Computed values

formula & symmetry & functional & result \\
\hline
C30H24CoN8O10 & P-1 & r2SCAN+rVV10 & average Co Bader charge 1.49 e; average C Bader charge 0.42 e; average O Bader charge -1.23 e; average N Bader charge -0.95 e; average H Bader charge 0.24 e \\
Y$_{2}$ZnAl$_{3}$ & P6$_{3}$/mmc, no. 194 & r2SCAN & average Y Bader charge 1.38 e; average Zn Bader charge -1.05 e; average Al Bader charge -0.57 e \\
URb$_2$Br$_4$Cl$_2$ & C2/m, #12 & r2SCAN+U & average Rb Bader charge 0.89 e; average U Bader charge 2.31 e; average Br Bader charge -0.68 e; average Cl Bader charge -0.69 e \\
C$_{9}$H$_{19}$Cl$_{2}$N$_{3}$O$_{5}$Pt & P$\bar{1}$, no. 2 & r2SCAN+rVV10 & average N Bader charge -1.17 e; average H Bader charge 0.19 e; average Pt Bader charge 1.38 e; average C Bader charge 0.61 e; average O Bader charge -1.20 e; average Cl Bader charge -0.45 e \\
Ca2Ni15Al2 & R-3m & r2SCAN & average Ca Bader charge 1.36 e; average Ni Bader charge -0.40 e; average Al Bader charge 1.67 e \\
Tl2Ba2Ca3Cu4O12 & I4/mmm & r2SCAN+U & average Tl Bader charge 1.41 e; average Ba Bader charge 1.56 e; average Ca Bader charge 1.58 e; average Cu Bader charge 1.04 e; average O Bader charge -1.24 e \\
Cs3In2I5Br2 & I4/mmm & r2SCAN+rVV10 & average Cs Bader charge 0.86 e; average In Bader charge 0.94 e; average I Bader charge -0.59 e; average Br Bader charge -0.75 e \\
RhIrZn6 & Pmm2 & r2SCAN & average Rh Bader charge -0.76 e; average Ir Bader charge -1.12 e; average Zn Bader charge 0.31 e \\